Computed values

According to HSE06, Pd<sub>2</sub>Lu<sub>2</sub>Li<sub>2</sub>SiGe in R3m, no. 160 (2/2 SL) has a calculated band-gap energy of 0.61 eV. According to MS-B86bl, BiSnTe<sub>3</sub> in P2<sub>1</sub>/m, no. 11 (remark: doubtful: it includes the strain energy of another functional's geometry) has a formation energy from the elements of -0.18 eV per atom.